First-principles data

PtSBr2 (P-1) by r2SCAN+rVV10 shifted to the HSE06 gap => refractive index for 589 nm light polarised at an angle of 28° to the a-axis 2.51, refractive index at 589 nm for light polarized at 8° to b 2.90, index of refraction at 589 nm for light polarized 39° from the c-axis 3.33
Ti3Mn4P4 (Immm) by r²SCAN => avg. Bader charge (Ti) 1.41 e, avg. Bader charge (Mn) 0.38 e, avg. Bader charge (P) -1.44 e
Ag2TeBr6 (R-3) by r2SCAN+rVV10 => effective mass of conduction electrons within the a–b plane 3.3 m_e, conduction-band effective mass along c 1.4 m_e
NbVF6 (P-1) by r2SCAN+U => density of states effective mass for electrons 14 m_e, effective density of states for electrons at T = 300 K 1.3e+21 cm^-3, energy offset of the next same-spin conduction band 0.00 eV, separation between E_c↑ and E_c↓ 0.55 eV, effective mass (holes) 6.0 m_e, m_h* (DOS) 5.8 m_e